[WC] Li2TaNbO6 in R3, Vac_Ta⁰, cell size N_atoms = 40: total magnetic moment per cell = 5 μ_B, maximum local spin moment = 0.826 μ_B
[LDA] anatase TiO2 in I41/amd, neutral O vacancy, 30-atom cell: total magnetic moment per cell = 0.000 μ_B, maximum local spin moment = 0.000 μ_B
[r2SCAN] ZnCr2O2Se2 in Cm, P_Se (site 2 of 3), substituted fraction x = 1/8: total magnetic moment per cell = 23 μ_B, maximum local spin moment = 2.546 μ_B
[LAK] GaAlO3 in R3c, Ge_Al, 25% Ge-doped: total magnetic moment per cell = 0.972 μ_B, maximum local spin moment = 0.376 μ_B
[r2SCAN] Cd3Zn2S3Se2 in Cm, Vac_Cd⁰ (site 1 of 3), cell size N_atoms = 30 (remark: doubtful: the moment doesn't fit the electron count, so bands are partly filled on this k-mesh): total magnetic moment per cell = 0.793 μ_B, maximum local spin moment = 0.120 μ_B
[HSEsol] In2GaAlSb4 in P1, Vac_Al⁰, cell size N_atoms = 32 (remark: doubtful): total magnetic moment per cell = 0.000 μ_B, maximum local spin moment = 0.000 μ_B
[PBEsol] InAl3O6 in R3, Sn_In, substituted fraction x = 1/4: total magnetic moment per cell = 0.924 μ_B, maximum local spin moment = 0.311 μ_B
[LDA] clinopyroxene magnesium metagermanate in C2/c, Li_Mg (site 1 of 2), 12.5% Li-doped: total magnetic moment per cell = 1 μ_B, maximum local spin moment = 0.242 μ_B
[PBE+D3(BJ)] W4S7Se in P3m1, Fe_W (site 1 of 4), substituted fraction x = 1/16: total magnetic moment per cell = 2 μ_B, maximum local spin moment = 1.752 μ_B
[PBEsol] SrWO4 (strontium tungsten oxide) in C2/c, Vac_W⁰, cell size N_atoms = 24 (remark: doubtful: it relaxed to a cell whose proportions differ from the given one's by over 8%): total magnetic moment per cell = 6 μ_B, maximum local spin moment = 1.221 μ_B
[LDA] ZrSe2 in P21/c, Ta substituting for Zr, 12.5% Ta (remark: doubtful: the moment doesn't fit the electron count, so bands are partly filled on this k-mesh): total magnetic moment per cell = 0.560 μ_B, maximum local spin moment = 0.241 μ_B
[PBE] In3PAs2 in I-4m2, Vac_As⁰, -1.5% biaxial strain in the (001) plane, 30-atom supercell (remark: doubtful: the moment doesn't fit the electron count, so bands are partly filled on this k-mesh): total magnetic moment per cell = 0.705 μ_B, maximum local spin moment = 0.025 μ_B
[PBE] In2GaAlN4 in I-4, Cd_In (site 1 of 2), substituted fraction x = 1/8 (remark: doubtful): total magnetic moment per cell = 0.991 μ_B
[r2SCAN+D3(BJ)] NbOCl3 in P-421m, N substituting for O, 12.5% N: total magnetic moment per cell = 0.999 μ_B, maximum local spin moment = 0.552 μ_B
[PBEsol] InGa2N3 in I-4m2, neutral N interstitial, under +2% of biaxial strain in the (001) plane (on the ordered crystal's own axes), 30-atom cell: total magnetic moment per cell = 0.926 μ_B, maximum local spin moment = 0.250 μ_B
[r2SCAN] Hf3S5Se in P3m1, Vac_Se⁰, cell size N_atoms = 36 (remark: doubtful: the moment doesn't fit the electron count, so bands are partly filled on this k-mesh): total magnetic moment per cell = 1.775 μ_B, maximum local spin moment = 0.270 μ_B
[HSE06] ZnO (zinc(II) oxide) in Imm2, N_O, doped with 12.5% nitrogen and biaxially strained by -4.5% in the (110) plane (remark: doubtful): total magnetic moment per cell = 1 μ_B
[AM05] Cs2PtF6 in Fm-3m, O substituting for F, 16.7% O: total magnetic moment per cell = 1 μ_B, maximum local spin moment = 0.482 μ_B
[SCAN] wurtzite cadmium(II) oxide, Vac_Cd⁰, -1% biaxial strain in the (0001) plane, 36-atom supercell: total magnetic moment per cell = 1.964 μ_B, maximum local spin moment = 0.278 μ_B
[PBEsol] zincblende aluminium phosphide in F-43m, Zn_Al, substituted fraction x = 1/27 (remark: doubtful): total magnetic moment per cell = 0.000 μ_B, maximum local spin moment = 0.000 μ_B
[HSE03] HgZn2Sn3P6 in P-4m2, Ga_Sn (site 2 of 2), substituted fraction x = 1/6 (remark: doubtful: a missing or small moment may come from starting with too little spin, or none): total magnetic moment per cell = 0.000 μ_B, maximum local spin moment = 0.000 μ_B
[PBEsol] MgO in Fm-3m, neutral Mg vacancy, 54-atom cell: total magnetic moment per cell = 1.967 μ_B, maximum local spin moment = 0.158 μ_B
[PBEsol+D3(BJ)] orthorhombic MgGeN2 in Pna21, C substituting for N (site 2 of 2), 1 in 16: total magnetic moment per cell = 1 μ_B, maximum local spin moment = 0.343 μ_B
[PBE] CsRbSiAs2 in Ima2, Sn_As (8-fold site), substituted fraction x = 1/12: total magnetic moment per cell = 1 μ_B, maximum local spin moment = 0.701 μ_B